DFT (PBEsol) gives HgZnS2 (space group P3m1) (P3m1 order with 12% unlike pairs) an energy of formation of -0.46 eV/atom.
DFT (PBE) predicts that Co8LaSi5 (space group No. 140) has a net moment of 0.17 μB/atom.
DFT (PBEsol) gives H2CdGeO4 (space group No. 6) a lowest optical phonon at the zone centre (negative if imaginary) of 112.5 cm⁻¹ and a mean electronic relative permittivity of 4.315.
RPBE gives AlMo2C MAX phase (3 GPa) a density of states within about 0.2 eV of the Fermi level of 0.492 states/eV per atom.